- a-SiO$_{2}$ slab with 4.1 surface OH per nm², reaction [C4H12NSi]* + Mo(C6H6)2 → [C4H12NSi]Mo(C6H6)* + C6H6 at a full inhibitor layer of bis(dimethylamino)dimethylsilane (bound by SiMe2(NMe2)2 + H* → SiC4H12N* + C2H7N; 2.1 per nm²), surface cell area 1.45 nm²: rev-vdW-DF2//r2SCAN+rVV10 (remark: not checked against measurements; from a constrained structure, not a true saddle; one patch of a glass that a learned potential made; the slab has a lower form) reaction barrier from the adsorbed state 1.89 eV